With r2SCAN on HSE06 geometries, we obtain for a pair made of a carbon interstitial and a hydrogen interstitial defect (C_i–H_i) in diamond (C) (charge 0, spin 1/2, about Cs symmetry, nucleus: C with 3 C at 1.32 to 1.42 Å, part of the defect and with the most spin) (remark: in a test radical the isotropic part was over 25% off the all-electron value) an isotropic ¹³C hyperfine coupling a of 136 MHz and an axial ¹³C hyperfine coupling b (A∥ = a + 2b) of 82.1 MHz.
Calculations on rutile-type TiO2 with 2 substitutional Y on the Ti sublattice and 1 vacancy on the O sublattice per 8-formula-unit cell (minimum-energy arrangement among those tried, (001) film, biaxial in-plane strain = -2%, C2, ideal rutile coordinate system with a ≤ b) with LDA (remark: not checked against measurements; its symmetry isn't settled) yield a lattice constant a of 4.610 Å, a lattice constant b of 4.610 Å, a lattice constant c of 3.148 Å, a volume per formula unit of 33.28 Å³ and a largest deviation of a cell angle from 90° of 5.9 degrees.
With r²SCAN, we obtain for an O atom (bonded to 1 In and 3 Zn; to 1 Ga and 2 Zn without the defect; 2.50 Å from the defect) at interstitial H (charge -1; as H on metal; nearest metals Ga at 1.6 Å, Zn at 1.8 Å, Zn at 2.9 Å, Ga at 3.1 Å and Zn at 3.5 Å) in amorphous InGaZnO4 (remark: not checked against measurements; a learned potential made the glass; usually not the lowest form at this charge; includes a lasting rearrangement of the glass; without the cell's charged background, about 0.2 eV higher per unit of positive charge; with the core hole its sign may differ) an initial-state O 1s binding-energy shift (relative to its element's mean in the defect-free film) of -0.74 eV and an initial-state O 1s binding-energy shift (relative to the same atom without the defect) of -0.46 eV.
With optB88-vdW on rev-vdW-DF2 geometries, we obtain for an ordered monolayer of the carboxylic acid C12H24O2 (R-COOH → RCOO* + ½ H2, R = undecyl) on (110) face of bare molybdenum (coverage 4.77 molecules nm⁻², 1 per surface cell) (remark: not checked against measurements; noisy by about 0.05 eV) a work function of the uncoated surface of 4.85 eV.
With r2SCAN+rVV10//rev-vdW-DF2, we obtain for CH3C(CH)C(CH2)CH2* → CH3C(C)C(CH2)CH2* + H* on Ru(10-15) (remark: not checked against measurements) a reaction energy (each species adsorbed separately) of -0.74 eV.
With a mean-field microkinetic model on optB88-vdW//rev-vdW-DF2 (worse than guessing on published processes), we obtain for thermal ALD of TiSi2 on Si-terminated C54 TiSi2(111) using TiBr4 followed by SiH2I2 (doses: 10 Pa for 2 s then 100 Pa for 10 s, with 5 s purges) (remark: this model missed its lab check; saturation is unsure, as dense layers rebuild the surface; no growth of TiSi2; that may be false, as this functional puts deposition too far uphill; not yet steady) a net Si growth per cycle (200 °C) of 0.0094 atoms/nm² and a net Ti growth per cycle (200 °C) of 0.00 atoms/nm².
Calculations on HF adsorbed on clean Ge(100)-p(2×2) with tilted dimers, 4.7 molecules nm⁻² (A = 1.28 nm² per surface cell) with r2SCAN+rVV10 (remark: a rebuilt layer, which a real surface needn't reach) yield a mean Bader charge (added F bonded to 2 Ge) of -0.80 e and a mean F-Ge bond length (added F bonded to 2 Ge) of 2.018 Å.
Calculations on polar orthorhombic ZrO2 with Ti substituting for 6.25% of the cations (zero stress, one Zr30Ti2O64 special quasirandom structure (SQS)) with r2SCAN+rVV10 yield a mean Born effective charge of Ti of 5.30 e, a mean Born effective charge of Zr of 5.40 e and a mean Born effective charge of O of -2.69 e.